Calculated properties

Formula, Symmetry, Case, Method, Remark, Result, measured
Al7Te10, R32, ε_biax = +0.5% in the (10-10) plane, PET-OMat-S (machine-learned potential), -, elastic strain energy 0.206 meV per atom; average in-plane stress (σxx + σyy)/2 (tensile > 0) 0.180 GPa, -
In3GaN3As, Amm2, -, vdW-DF-cx, doubtful: it includes the strain energy of another functional's geometry, E_f -0.01 eV atom⁻¹, -
LuPtCd2, P4/mmm, -, GGA-PBEsol, -, electronic density of states near the Fermi level (within about 0.2 eV) 0.479 states/eV per atom; mean Fermi speed 6.506 10⁵ m/s, -
Ga3Al5N8, P3m1, "P3m1 ordered phase, 12% dissimilar pairs", SevenNet-0 (machine-learned potential), -, energy measured from that of the P3m1 ordering with an unlike-pair fraction of 25% 2.385 meV per atom, -
In2GaAlS6, P-6m2, -, HSE, -, calculated minimum direct band gap 1.421 eV, -
Ba2SbTaO6, P4/mmm, -, GGA-PBEsol, -, electronic density of states near the Fermi level (within about 0.2 eV) 0.117 states/eV per atom; Hill-averaged shear modulus GH 65.51 GPa; VRH Young's modulus 168.2 GPa; second-order elastic constant C11 283.2 GPa; second-order elastic constant C12 77.15 GPa; second-order elastic constant C13 64.31 GPa, -
Ga6PAs5, Cm, -, revPBE, -, calculated minimum direct band gap 0.465 eV, -
2H-Ag, -, ε_biax = -1.5% in the (0001) plane, GGA-PBE, -, electronic density of states near the Fermi level (within about 0.2 eV) 0.287 states/eV per atom; mean Fermi speed 13.13 10⁵ m/s, -
rhombohedral BaTiO3, -, -1.6% uniaxial strain parallel to [0001], GGA-PBEsol, doubtful, directionally averaged hole effective mass (harmonic mean) 1.216 m0, -
V2WMoTe8, P3m1, ε_biax = -1% in the (0001) plane, GGA-PBE, -, magnetization M 0.16 μB per atom, -
Ag4CrO4, Cmcm, -, PBE+U, -, E_f -0.74 eV atom⁻¹, -
LaB6, Pm-3m, -, PET-MAD-S 1.6 (machine-learned potential), -, polycrystalline longitudinal sound velocity 7.290 km s⁻¹; transverse sound velocity vt of the polycrystalline aggregate 4.418 km s⁻¹; elastic-constant Debye temperature TD 666.5 K, "Debye temperature 468 K (from resistivity below 300 K, all phonon modes considered)"
Na2HgI4, I-4, ε_biax = -2% in the (001) plane, HSE06@PBE, -, calculated minimum direct band gap 3.194 eV, -
YNbO4, P-4m2, -, MACE-MPA-0+D3(BJ) (machine-learned potential), -, E_f -3.10 eV atom⁻¹, -
TaNb2C3, C2/m, "C2/m ordered phase, 39% dissimilar pairs", SevenNet-0 (machine-learned potential), -, energy measured from that of the C2/m ordering with an unlike-pair fraction of 44% 0.376 meV per atom, -
PbHgSeTe, R3m, -, SCAN, -, electronic density of states near the Fermi level (within about 0.2 eV) 0.245 states/eV per atom; mean Fermi speed 6.031 10⁵ m/s, -